Simulation summary

Crystal & Symmetry & System & Method & Remark & Result & measured \\
\hline
Tl$_{2}$LaSbS$_{4}$ & No. 5 & - & r2SCAN+rVV10 & - & pressure derivative of the average refractive index (dn/dP) 76.57 10⁻³ per GPa; maximum stress-optic constant C 66.46 per TPa; maximum M$_{2}$ (longitudinal acoustic mode) 409.90 10⁻¹⁵ s³/kg; Brillouin figure (n⁷p²/ρv)_max 12622.6 10⁻⁹ m² s/kg & - \\
Mg3Zr4N7 & C2/m & - & r2SCAN+rVV10, for the best-conducting or the mean polarisation & - & lowest plasmon excitation energy (polarization-averaged or polarized along the best-conducting direction) 1.35 eV & - \\
LiAg2Ge & Fm-3m & spin-orbit: if heavy & DFT (r2SCAN) & - & r2SCAN logarithmically averaged phonon energy ħω_log, with the spin-orbit coupling correction if any 7.8 meV; clean-limit λ$_{L}$ (r2SCAN, SOC-corrected where applicable) 36 nm; clean-limit coherence length (r2SCAN, with any SOC correction) 1462 nm; λ⟨ω²⟩ (r2SCAN, with any SOC correction) 94 meV² & - \\
Pb2MnO4 & P42/mbc & - & DFT (r2SCAN) & - & maximum magnetic moment on an individual atom 2.52 μB; saturation magnetic polarisation J$_{s}$ 0.00 T; energy of the lowest non-ferromagnetic order relative to the ferromagnetic state -5 meV per magnetic atom & - \\
ZnGa2GeN4 & Pc & - & DFT (r2SCAN) & - & mass density 6.10 g cm⁻³; signed distance to the hull of all other phases (positive above) 7 meV/atom; cohesive energy per atom 4.26 eV/atom & - \\
LuBiGa$_{2}$Mo$_{2}$O$_{12}$ & No. 7 & - & r2SCAN+U & - & magnetic moment 0.0 μB per atom & - \\
TiV5C6 & C2/m & - & linear response in r2SCAN & - & electron-phonon coupling constant λ 0.86 & - \\
ordered W$_{0.5}$Mo$_{0.5}$O$_{2}$ & No. 65 & temperature: 300, mass of: W, mass: 96.0 & Boltzmann equation in r2SCAN+U, with W's mass set to 96 & without scattering by spins & b-axis κ$_{L}$ at 300 K (r2SCAN+U, phonon BTE, one element's mass altered) 30.54 W m⁻¹ K⁻¹; r²SCAN+U Boltzmann transport lattice thermal conductivity κ$_{lat}$ along c at 300 K with one element assigned a different mass 66.26 W m⁻¹ K⁻¹ & - \\
Hf$_{5}$AuBi$_{2}$ & No. 62 & - & r2SCAN+rVV10 & - & mass density 14.22 g cm⁻³; signed distance to the hull of all other phases (positive above) 52 meV/atom; cohesive energy per atom 5.59 eV/atom; N(E$_{F}$) 0.63 per eV per atom & - \\
ScTi$_{2}$Ru$_{3}$ & No. 123 & - & DFT-PBEsol & - & 300 K resistivity of 8-nm-wide square nanowires calculated with spin-orbit interaction 18.7 μΩ·cm & - \\
RuIr$_{2}$ZnGa$_{2}$Ge$_{2}$ & No. 34 & - & r2SCAN, harmonic & - & r2SCAN frequency of the lowest optical mode at Γ (negative values denote imaginary frequencies) 23 cm⁻¹; highest optical phonon frequency at the Gamma point calculated with r2SCAN without LO/TO splitting 319 cm⁻¹; lowest cell-doubling phonon frequency (r2SCAN, negative if imaginary) 24 cm⁻¹; wavenumber of the largest imaginary mode at the r²SCAN level (written as negative, 0 if absent) 0 cm⁻¹; maximum phonon frequency (r2SCAN) 322 cm⁻¹; average phonon frequency ⟨ω⟩ calculated with r2SCAN 167 cm⁻¹ & - \\
rock salt nickel(II) oxide & - & temperature: 300, grain: 20 & hybrid DFT (HSE06) & - & Γ$_{4ph}$/Γ$_{total}$ of heat-carrying modes (300 K, BTE, HSE06) 10.1 %; cutoff MFP giving half of the total lattice thermal conductivity at 300 K by the BTE with the HSE06 hybrid functional 165.4 nm & - \\
scandium monoxide (ScO) & No. 225 & - & DFT (r2SCAN) & - & lowest of the three principal plasma energies 7.74 eV; intermediate principal plasma energy normalized to the largest 1; α$_{sol}$ (flat surface) 9 %; daylight transmittance at a film thickness of 10 nm 67 %; negative of the ratio of the real to the imaginary part of the permittivity at 633 nm 6.44; spectral reflectance at 633 nm 92 % & - \\
Sc$_{2}$RhIn & No. 123 & - & DFT (r2SCAN) & - & formation energy -0.8 eV/atom & - \\
ordered In$_{0.5}$Ga$_{0.5}$P & No. 26 & - & DD-r2SCANH with spin-orbit coupling & - & offset of the lowest direct gap above the band gap computed with DD-r²SCANH 0.00 eV & - \\
full-Heusler Co$_{2}$MnSi & - & - & DFT (r2SCAN) & - & maximum magnetic moment on an individual atom 3.08 μB; saturation magnetic polarisation J$_{s}$ 1.34 T; magnitude of the spin polarisation P at the Fermi energy 100 %; energy of the lowest non-ferromagnetic order relative to the ferromagnetic state 182 meV per magnetic atom & ordered moment 3.6 μB (L21, for Mn), saturation magnetisation 1.256 T (L21) \\